benzaldehyde adsorbed on amorphous SiO2 with 2.1 OSiMe3 and 2.1 OH per nm², coverage 0.69 per nm², reacted: C8H9O (with CH3 from the surface, on Si)
functional: HSE06-D3//r2SCAN+rVV10
remark: not checked against measurements; one small patch, and a learned potential made the glass; the surface is metastable, as it has a lower form; other products may be lower
reactive adsorption energy E_ads vs. gas-phase adsorbate (more negative = stronger binding): -1.92 eV

CF3 on OH/H-terminated Si(100)-(2×1), one of each per dimer, with the OH groups all on one side of the dimer row, coverage 0.85 per nm², reacted: split into CF2 (on Si) and F (on Si), 1 C-F bond opened
functional: RPBE-D3//r2SCAN+rVV10
remark: not checked against measurements; other products may be lower
reactive adsorption energy E_ads vs. gas-phase adsorbate (more negative = stronger binding): -1.87 eV

clean alpha-phase Al2O3(0001) substrate after MoF6 adsorption, coverage 0.73 per nm², reacted: split into MoF4 (on Al and O) and 2 × F (on Al), 2 Mo-F bonds opened
functional: RPBE-D3//r2SCAN+rVV10
remark: not checked against measurements; other products may be lower
reactive adsorption energy E_ads vs. gas-phase adsorbate (more negative = stronger binding): -3.61 eV

adsorbed H2S on bare W(110), coverage 0.88 per nm², reacted: split into S (on W) and 2 × H (on W), 2 S-H bonds opened
functional: r2SCAN+rVV10
remark: this method missed its lab check; other products may be lower
reactive adsorption energy E_ads vs. gas-phase adsorbate (more negative = stronger binding): -5.12 eV

TiCl4 adsorbed on bare monoclinic HfO2(001), coverage 0.95 per nm², reacted: split into TiCl3 (on Hf and O) and Cl (on Hf), 1 Ti-Cl bond opened
functional: r2SCAN+rVV10
remark: not checked against measurements; the surface is metastable, as it has a lower form; other products may be lower
reactive adsorption energy E_ads vs. gas-phase adsorbate (more negative = stronger binding): -4.24 eV

Si2Cl6 adsorbed on Mo(110), with half a layer of O in threefold hollows (2×1), coverage 0.89 per nm², reacted: split into Si2Cl4 (on O) and 2 × Cl (on Mo), 2 Si-Cl bonds opened
functional: vdW-DF2
remark: not checked against measurements; other products may be lower
reactive adsorption energy E_ads vs. gas-phase adsorbate (more negative = stronger binding): -2.29 eV

AlCl3 on bare beta-Si3N4(0001), coverage 0.67 per nm², reacted: split into Al (on N) and 3 × Cl (on Si), 3 Al-Cl bonds opened
functional: ωB97M-V//r2SCAN+rVV10
remark: not checked against measurements; counts from the monomer, though the vapour can be largely dimers; the surface is metastable, as it has a lower form; other products may be lower
reactive adsorption energy E_ads vs. gas-phase adsorbate (more negative = stronger binding): -6.06 eV

adsorbed CF2 on 4H-SiC(0001):OH with every surface Si site bearing one OH, coverage 1.02 per nm², reacted: CHF2 (with H from the surface, on O)
functional: RPBE-D3//r2SCAN+rVV10
remark: not checked against measurements; an idealized termination; other products may be lower
reactive adsorption energy E_ads vs. gas-phase adsorbate (more negative = stronger binding): -2.15 eV